Calculated properties

| formula | system | theory | remark | activation energy for diffusion Qd [eV] |
|---|---|---|---|---|
| added helium atom in amorphous Ti37Al27C36 | ensemble average over cells, no zero-point contribution | RPBE on rescaled r2SCAN geometries | not checked against measurements; a site's energy may be too low, if the glass itself settled; a cell of the glass isn't fully settled; the settled glass's own saddles weren't calculated, which makes the barrier unsure; a most stable site has a host atom moved to another place, and a lower one may have been missed; for H in metallic glasses such barriers are mostly above the measured ones; a learned potential made the glass | 1.31 |
| added oxygen atom in amorphous ZrB2 | one simulation cell, top saddle of the lowest-energy percolating diffusion path, with B at 1.49 Å and Zr at 2.08, 2.11, 2.15 Å, ZPE neglected | r2SCAN | not checked against measurements; a most stable site has a host atom moved to another place, and a lower one may have been missed; for H in metallic glasses such barriers are mostly above the measured ones; a learned potential made the glass | 2.93 |
| an extra C atom in amorphous WN | in one cell, at the highest saddle of the easiest endless path, with nearby atoms W 1.92, N 1.94, W 1.98, W 2.14 Å away, without zero-point energy | PBEsol on rescaled r2SCAN geometries | not checked against measurements; a cell of the glass isn't fully settled; the settled glass's own saddles weren't calculated, which makes the barrier unsure; a most stable site has a host atom moved to another place, and a lower one may have been missed; for H in metallic glasses such barriers are mostly above the measured ones; a learned potential made the glass | 3.22 |
| added argon atom in amorphous WSi2 | in one cell, at the highest saddle of the easiest endless path, with nearby atoms W 2.53, Si 2.72, Si 2.76, W 2.78 Å away, without zero-point energy | r2SCAN | not checked against measurements; a site's energy may be too low, if the glass itself settled; a most stable site has a host atom moved to another place, and a lower one may have been missed; for H in metallic glasses such barriers are mostly above the measured ones; a learned potential made the glass | 4.23 |
| an extra C atom in amorphous Ti42C17N41 | mean over cells, without zero-point energy | PBEsol on rescaled r2SCAN geometries | not checked against measurements; the glass itself settled at a site, which makes this unsure; a most stable site has a host atom moved to another place, and a lower one may have been missed; an unconverged hop may be higher; the glass itself settled at a saddle, which makes this unsure; one hop may have a higher saddle; exchange with the host's own atoms wasn't searched, and may be easier; for H in metallic glasses such barriers are mostly above the measured ones; a learned potential made the glass | 2.90 |
| added chlorine atom in amorphous W4N | single cell, highest saddle of the easiest percolating path, local environment W(2.25), W(2.28), W(2.40), W(2.47) Å, no ZPE | r2SCAN | not checked against measurements; a most stable site has a host atom moved to another place, and a lower one may have been missed; for H in metallic glasses such barriers are mostly above the measured ones; a learned potential made the glass | 3.48 |
| added nitrogen atom in amorphous Ru72B28 | ensemble average over cells, no zero-point contribution | RPBE on rescaled r2SCAN geometries | not checked against measurements; a most stable site has a host atom moved to another place, and a lower one may have been missed; an unconverged hop may be higher; for H in metallic glasses such barriers are mostly above the measured ones; a learned potential made the glass | 1.51 |
| an extra F atom in amorphous Ru72B28 | in one cell, at the highest saddle of the easiest endless path, with nearby atoms Ru 2.05, B 2.18, Ru 2.23, Ru 2.26, Ru 2.27, Ru 2.48 Å away, without zero-point energy | r2SCAN | not checked against measurements; a site's energy may be too low, if the glass itself settled; a most stable site has a host atom moved to another place, and a lower one may have been missed; for H in metallic glasses such barriers are mostly above the measured ones; a learned potential made the glass | 2.36 |